First-principles data

GAM predicts that a Nb-for-Zr substitution in YZr2Ga9 (P4/mmm, #123) (substituted fraction x = 1/4) has a D(E) averaged from about 0.4 eV below to about 0.4 eV above EF of 0.423 states/eV per atom. DFT-LDA gives a (100) slab of silver zinc phosphate (AgZnPO4) (I-4, #82) (5.1 Å thick film) a calculated E_gap of 2.09 eV. r2SCAN+SOC gives HfZr2TaN4 (P-6m2) a D(E) averaged from about 0.4 eV below to about 0.4 eV above EF of 0.311 states/eV per atom. GGA-PBEsol gives Zn2Pt3Si (R-3m) a cell length a of 5.390 Å, a c-axis lattice parameter of 10.88 Å, a D_calc of 13.55 g/cm³, a mean distance to the closest neighbouring atom of 2.476 Å and a mean interatomic distance between zinc and its 16 nearest neighbouring atoms of 3.015 Å. PBEsol+DMFT gives Co4Ag5Cu3 (P3m1) a largest screened d-shell local moment in the paramagnetic phase of 1.222 Bohr magnetons and a max. instantaneous d moment of 1.731 Bohr magnetons. GGA-PBEsol gives the (010) surface of MnPt6Zn5 (Cmmm) (12.0 Å film) (remark: not the ground state) a mean distance to the closest neighbouring atom of 2.620 Å, a distance between the top and bottom atomic planes of the slab of 10.26 Å and a smallest interatomic separation of 2.570 Å. GGA-PBEsol predicts that Mn2Fe3 (C2/m, #12) has a volume per atom of 10.2 Å³ per atom. r2SCAN+SOC predicts that the neutral Ca vacancy (14-fold site) in Ca5Ga2Al (Fmmm, #69) (cell size N_atoms = 32) has a D(E) averaged from about 0.4 eV below to about 0.4 eV above EF of 0.730 states/eV per atom. mBEEF predicts that Ti8MnWCo2 (C2/m) (remark: doubtful: it includes the strain energy of another functional's geometry) has a formation energy from the elements of -0.13 eV per atom. HSE gives a (110)-oriented film of Sc3RuAg2 (about 9 Å thick, orientation given in the ordered crystal's axes, with cadmium in place of the outermost silver) a calculated E_gap of 0.00 eV. r2SCAN+rVV10 gives δ-tungsten mononitride (P-6m2, #187) a D(E) averaged from about 0.4 eV below to about 0.4 eV above EF of 0.500 states/eV per atom. HISS+SOC gives a Sc2FeAg(110) slab (P4/mmm, #123) (4.4 Å thick film) (remark: doubtful: it includes the strain energy of another functional's geometry) a surface energy σ of 1.69 J/m2. r2SCAN+SOC predicts that a LaAuAgGe2(100) slab (I-4m2, #119) (8.7 Å thick film) (remark: doubtful: it includes the strain energy of another functional's geometry) has a surface energy σ of 1.17 J/m2. HSE gives the neutral Sn vacancy in ScPdSn (P-62c, #190) (36-atom supercell, elemental reference states) (remark: doubtful: it includes the strain energy of another functional's geometry) an E_form of 2.65 eV. HSE12s predicts that Ti15VMo8Co8 (F-43m) has a D(E) averaged from about 0.4 eV below to about 0.4 eV above EF of 0.455 states/eV per atom. rVV10 gives S substituting for Se (site 1 of 4) in ZrSn3Se8 (P-1) (1 in 16) a D(E) averaged from about 0.4 eV below to about 0.4 eV above EF of 0.346 states/eV per atom. r2SCAN+SOC predicts that the (11-20) surface of SrGa5 (P6/mmm) (4.6 Å film) (remark: doubtful) has a D(E) averaged from about 0.2 eV below to about 0.2 eV above EF of 0.380 states/eV per atom. GGA-PBEsol predicts that a CaPt2GaSn(100) slab (P4/nmm, #129) (8.5 Å thick film) has a D(E) averaged from about 0.2 eV below to about 0.2 eV above EF of 0.532 states/eV per atom. r²SCAN predicts that Al4Ga2PN5 (C2) has a volume per atom of 10.0 Å³ per atom. optPBE-vdW predicts that Pt5Sn (C2/m, #12) has a D(E) averaged from about 0.2 eV below to about 0.2 eV above EF of 0.817 states/eV per atom. r²SCAN gives the (110) surface of Fe2Al (I41/amd) (7.6 Å film) a mean distance to the closest neighbouring atom of 2.469 Å, a distance between the top and bottom atomic planes of the slab of 6.466 Å and a smallest interatomic separation of 2.370 Å. SG4 predicts that the (100) surface of LaZn2GaGe (Imm2) (8.5 Å film) (remark: doubtful) has a D(E) averaged from about 0.2 eV below to about 0.2 eV above EF of 0.465 states/eV per atom. GGA-PBEsol gives Y3BiC6N12 (R3) a direction-averaged hole mass mh (harmonic mean) of 3.095 m₀ and an enthalpy of mixing ΔH_mix from the R-3c end members Y2C3N6 and Bi2C3N6 of -0.303 meV atom⁻¹. r²SCAN gives ordered Hf0.5Zr0.5Au (P4mm, #99) a K0 of 144 GPa.